Calculated properties

When Au(i) diffusion in hexagonal TaN [P-6m2] is calculated with optB86b-vdW on r2SCAN geometries (remark: not checked against measurements), the barrier to migration parallel to the (001) plane is 2.76 eV, the Em (3D), upper bound is 4.67 eV, the formation energy of the highest transition state for Au migration, referenced to bulk Au is 16.34 eV, the energy cost of the true interstitial over the most stable form, where it replaces a host atom on its site is 1.92 eV and the Em for the direct interstitial mechanism, solute never residing on a host site is 1.91 eV. We ran r2SCAN+rVV10 on the etch step (*Ge)2GeI2 + I(g) → (*Ge)GeI3 + *Ge• (I• breaking the Ge-Ge back bond; once the site has reacted with 1 HI) on (111) surface of germanium with one H atop every top-layer Ge atom (1.25 nm² cell) (remark: this method missed its lab check on barriers; its electronic state is in doubt; semilocal DFT tends to lower or remove radicals' barriers; without the halogen atom's spin-orbit coupling) and found that its ΔETS (relative to the separated reactants) is -0.30 eV.